DFT results

With rev-vdW-DF2, we obtain for the band of the bend of OH bonded to Si (mixed with the Si-O stretch of OH bonded to Si; one mode per cell) at the reacting site before the step O-HfCl3* + H2S → O-HfCl2(SH)* + HCl (earlier: HfCl4 binds at O-H and loses Cl as HCl) on α-cristobalite SiO2(101) with a single-silanol density of 4.9 nm⁻² (in-plane cell area of 1.6 nm²) (remark: not checked against measurements) an IR intensity per cell with the field normal to the surface of 53 km/mol.
Calculations on the band of the bend of GeH bonded to Ge and two Si (4 modes per cell) at the reacting site before the step H* + H* → H2(g) (at the two atoms of one dimer (Ge-H and Ge-H)) on otherwise clean Si(001)-2×1 (2.4 nm² cell) with r2SCAN+rVV10 (remark: not checked against measurements; this method's intensities are noisy on Si and Ge, and weak ones by twofold or more) yield an IR intensity per cell with the field normal to the surface of 0.0 km/mol.